Simulation summary

S7Ta2TeW2 (P1)
functional: r2SCAN+D3(BJ)-ATM
DOS near E_F (about ±0.4 eV): 0.428 states/eV per atom

Y4AgAl3 (P4/mmm)
functional: GGA-PBEsol
elastic stiffness constant C33: 83.46 GPa
elastic stiffness constant C44: 59.05 GPa
Voigt-Reuss-Hill Poisson ratio ν_VRH: 0.303
longitudinal wave velocity of the polycrystalline aggregate: 4.725 km/s
transverse elastic wave velocity in the polycrystal: 2.514 km/s
θ_D from elastic constants: 294.9 K

F3Li2Rb (I4/mmm), (100) facet, film 5.8 angstroms in thickness
functional: HSE06
ionization potential (IP): 8.2 eV

Al2AuSc3 (P4/mmm), (110) facet, film 9.6 angstroms in thickness
functional: GGA-PBEsol
surface energy σ: 1.4 J/m2

CsKAcBiTe4 (P2/m)
functional: HSE06
formation energy: -1.2 eV/atom

Co2FeSi (Fm-3m), substitutional indium on the cobalt site (InCo), 1 of 16 replaced
functional: PBEsol+DMFT
largest persistent d-electron local moment in the paramagnet: 2.435 Bohr magnetons
maximum short-time (τ = 0) d-shell moment: 2.659 Bohr magnetons

K2O2Pb (P-1), substitutional fluorine on the oxygen site (FO) (site 1 of 4), 1 of 16 replaced
functional: GW (G₀W₀@r2SCAN)
calculated E_LUMO − E_HOMO: 2.042 eV

Co4Ti3Zn (R-3m), substitutional manganese on the titanium site (MnTi) (14-fold site), 1 of 12 replaced
functional: r²SCAN
remark: doubtful
DOS near E_F (about ±0.4 eV): 0.443 states/eV per atom
spin polarisation in the vicinity of the Fermi level: 42.36 %
total spin magnetic moment of the cell: 11.06 Bohr magnetons
largest on-site spin moment: 3.381 Bohr magnetons

CaPd7 (Fm-3m), neutral palladium monovacancy (VPd) (next to 2 Ca and 10 Pd), 32 atoms/cell
functional: r2SCAN+SOC
DOS near E_F (about ±0.4 eV): 1.087 states/eV per atom

Cu2HfNi (Pmn21)
functional: SOGGA
calculated bandgap: 0.0 eV

InSbTe2 (R3m), Se substituting for Te (site 1 of 2), 1 in 14
functional: r²SCAN
lattice parameter a: 4.356 angstrom
lattice constant c: 24.32 angstrom
average nearest-neighbor distance at the 6-coordinate dopant site: 3.028 angstrom
change in cell volume per atom: -0.591 %

MgSe3Zn2 (I-4m2), (100) facet, film 8.1 angstroms in thickness
functional: r²SCAN
surface energy σ: 0.4 J/m2

Se6TaZr2, neutral tantalum-on-zirconium antisite (TaZr) in a sheet, supercell size: 36 atoms, reference: pure elements
functional: HSE06
remark: doubtful: it includes the strain energy of another functional's geometry
defect formation energy: 2.0 eV

As2Ga3InN2 (Cm), (010) facet, film 9.0 angstroms in thickness
functional: LDA
electron affinity: 4.5 eV

SrMg2Rh (Cmcm), (001) surface, 4.0 Å film
functional: r2SCAN+SOC
DOS near E_F (about ±0.2 eV): 0.459 states/eV per atom

BaAgBi (P4/nmm), (100) surface, 12.4 Å film
functional: LDA
remark: doubtful: it includes the strain energy of another functional's geometry
surface energy σ: 0.7 J/m2